a-InGaZnO4 obtained at a quenching rate of 3 K ps⁻¹, O atom (bonded to 2 In, 1 Ga and 1 Zn; 3.19 Å from the defect) at interstitial H (charge -1; as a hydroxyl; nearest metals In at 2.3 Å, Ga at 2.5 Å, In at 2.5 Å, Ga at 2.8 Å and Zn at 3.0 Å) | LAK on r²SCAN geometries (remark: such values missed their lab check; a learned potential made the glass; metals trap two of the electrons, and in HSE06 such forms are almost never as stable as charge +1) | ¹⁷O quadrupolar coupling constant C_Q: -1.95 MHz